First-principles data

1. BaCaPb (Pnma), -0.5% biaxial strain in the (100) plane: r2SCAN cell volume per atom 39 Å3/atom